Computed values

GeCl₃(OH) → GeCl₃ + OH (gas phase)
functional: B2GP-PLYP-D3(BJ)//ωB97X-D3(BJ)
remark: not checked against measurements
bond dissociation energy D_0: 4.15 eV

gas-phase dissociation In(C5Me5)Me2 → InMe2 + C5Me5
functional: r2SCAN-D4//ωB97X-D3(BJ)
remark: not checked against measurements
bond dissociation energy D_0: 2.07 eV

RuBr₂(CO)₄ → RuBr(CO)₄ + Br (gas phase)
functional: ωB97M-V//ωB97X-D3(BJ)
remark: not checked against measurements
bond dissociation energy D_0: 2.66 eV

gas-phase dissociation SnMeI → SnMe + I
functional: CCSD(T)//ωB97X-D3(BJ)
remark: not checked against measurements
bond dissociation energy D_0: 2.74 eV

the gas-phase dissociation InMe3(NCMe) → InMe3 + MeCN, NCMe: acetonitrile
functional: PBE0-D3(BJ)//ωB97X-D3(BJ)
remark: not checked against measurements
bond dissociation energy D_0: 0.43 eV

the gas-phase dissociation AsH2(OEt) → AsH2 + OEt
functional: PBE0-D3(BJ)//ωB97X-D3(BJ)
remark: not checked against measurements; a structure keeps a stray imaginary mode
bond dissociation energy D_0: 2.65 eV

the gas-phase dissociation AlH2(OSiH3) → AlH2 + SiH3O
functional: PBE0-D3(BJ)//ωB97X-D3(BJ)
remark: not checked against measurements
bond dissociation energy D_0: 5.54 eV

GeCl(NH₂)₂ → Ge(NH₂)₂ + Cl (gas phase)
functional: PBE0-D3(BJ)//ωB97X-D3(BJ)
remark: not checked against measurements
bond dissociation energy D_0: 2.14 eV